Within r²SCAN, ScCuO2 in P-421m is found to have an E_form of -2.36 eV/atom.
ScGa3N3As in P3m1 was studied in HSE06, where its E_form equals -0.57 eV/atom.
HgZn3S2Te2 in P3m1 was studied in SevenNet-l3i5 (machine-learned potential), where its E_form equals -0.41 eV/atom.
Ti2InN in R3m was studied in r²SCAN, where its E_form equals -1.19 eV/atom.
Within SevenNet-l3i5 (machine-learned potential), Lu4NbV3Si4 in I-42m is found to have an E_form of -0.61 eV/atom.
Ru2Co3Ag in P4/mmm was studied in LDA, where its E_form equals 0.21 eV/atom.
Within rSCAN, VRu2Ga in Fm-3m is found to have an E_form of -0.56 eV/atom.
W2O2Cl5F in C2/m was studied in r²SCAN+rVV10, where its E_form equals -1.58 eV/atom.
MgPd3Co2 in P-3m1 was studied in HSE06, where its E_form equals -0.55 eV/atom.
AlPS2Se2 in P1 was studied in MS2 (remark: doubtful: it includes the strain energy of another functional's geometry), where its E_form equals -0.55 eV/atom.
Within PBEsol, Pt3Rh in P63/mmc is found to have an E_form of 0.06 eV/atom.
Within vdW-DF-C09, In3GaAl2As6 in P3m1 (remark: doubtful: it includes the strain energy of another functional's geometry) is found to have an E_form of -0.27 eV/atom.
Sc4AlN5 in I4/m was studied in PET-OMAD-S (machine-learned potential), where its E_form equals -1.88 eV/atom.
ZnGa2GeN4 in Pmm2 was studied in PBEsol, where its E_form equals -0.41 eV/atom.
Within AM05, Au3Al in P63/mmc (remark: doubtful: it includes the strain energy of another functional's geometry) is found to have an E_form of -0.24 eV/atom.
Within r²SCAN, LiMnSb in P4/nmm (remark: not the ground state; doubtful) is found to have an E_form of -0.41 eV/atom.